amorphous SiO2 surface with an F coverage of 4.1 nm⁻², etch step (*O)SiF3 + Cl(g) → *O• + SiClF3(g) (Cl• breaking the last Si-O back bond, from the Si side; once the site has reacted with 1 HF), initial bond lengths at one Si site: Si–F 1.56, 1.56, 1.57 Å, Si–O 1.60 Å, cell area 1.45 nm²
functional: transition-state theory on HSE06-D3(BJ)//r²SCAN+rVV10
remark: this method missed its lab check on barriers; one patch of a glass that a learned potential made; one site of one small amorphous model; semilocal DFT tends to lower or remove radicals' barriers; the products lie above the transition state; the surface is metastable, as it has a lower form; without the halogen atom's spin-orbit coupling
log10 of the rate in s⁻¹ at which a free site reacts over the barrier with the gas at 1 Torr, 25 °C: -12.7
log10 of the rate in s⁻¹ at which a free site reacts over the barrier with the gas at 1 Torr, 250 °C: -5.6
log10 of the rate in s⁻¹ at which a free site reacts over the barrier with the gas at 1 Torr, 600 °C: -1.7

Si(100)-2×1 with both atoms of every dimer capped by a single H, reaction Si-H* + VOCl3 → Si-VOCl2* + HCl (ligand exchange on a hydrogen-ended surface), cell cross-section 1.18 nm² parallel to the surface
functional: transition-state theory on HSE06-D3(BJ)//r²SCAN+rVV10 with a ωB97M-V cluster correction
remark: not checked against measurements
decadic logarithm of the rate per available site in 1/s, from the gas phase over the barrier, at 1 Torr and 100 °C: -11.3
decadic logarithm of the rate per available site in 1/s, from the gas phase over the barrier, at 1 Torr and 200 °C: -8.6
decadic logarithm of the rate per available site in 1/s, from the gas phase over the barrier, at 1 Torr and 300 °C: -6.8
decadic logarithm of the rate per available site in 1/s, from the gas phase over the barrier, at 1 Torr and 400 °C: -5.5
log10 k (s⁻¹) for barrier crossing from the adsorbed state, 100 °C: -5.7
log10 k (s⁻¹) for barrier crossing from the adsorbed state, 200 °C: -1.8

otherwise H-covered Ge(110), reaction GeH3Cl(g) → GeH3* + Cl* (dissociative adsorption) at two bonded surface atoms (bare Ge and bare Ge), 1.36 nm² cell
functional: transition-state theory on r²SCAN+rVV10
remark: this method missed its lab check on barriers
decadic logarithm of the rate per available site in 1/s, from the gas phase over the barrier, at 1 Torr and 300 °C: 1.7
decadic logarithm of the rate per available site in 1/s, from the gas phase over the barrier, at 1 Torr and 400 °C: 1.7
decadic logarithm of the rate per available site in 1/s, from the gas phase over the barrier, at 1 Torr and 500 °C: 1.7
log10 k (s⁻¹) for barrier crossing from the adsorbed state, 300 °C: 8.8
log10 k (s⁻¹) for barrier crossing from the adsorbed state, 400 °C: 9.3
log10 k (s⁻¹) for barrier crossing from the adsorbed state, 500 °C: 9.6